wurtzite gallium mononitride in No. 186, barium-for-gallium substitution (Ba_Ga), charge -1 by r2SCAN -> off-center displacement of Ba 0.09 angstrom